Calculated properties

Within HSE, trigonal TiPtS2Te2 [P3m1, no. 156] is found to have a DOS within ~0.2 eV of EF of 0.229 states/eV per atom, a spin polarization around the Fermi energy of 54.60 % and a highest spin moment of any atom of 0.259 Bohr magnetons.